HSE06@PBE gives Mg2RbCsCl6 (#187) a computed energy band gap of 6.32 eV.
PBEsol gives PtRu3 (#221) (fixed Fe3Pt cell) an elastic tensor component C44 of 366.6 GPa, a Voigt-Reuss-Hill Poisson ratio ν_VRH of 0.272, a longitudinal sound velocity vl (polycrystalline) of 7.449 km/s, a transverse sound velocity vt of the polycrystalline aggregate of 4.171 km/s and a Debye characteristic temperature from elastic data of 597.4 K.
PBE0@PBE predicts that Mg2Hg3Te5 (Imm2) has a computed energy band gap of 1.74 eV.
PBEsol gives potassium tantalum oxide (#221) (-4.5% [111] uniaxial strain) (remark: doubtful: the result may have an error that comes from the set-up or the analysis) an average electron effective mass of 0.39 m_0. When KTaO3 (Pm-3m) is measured, the electron mass is 0.5 m_e (density-of-states, degenerate n-type, Schottky barrier tunnelling).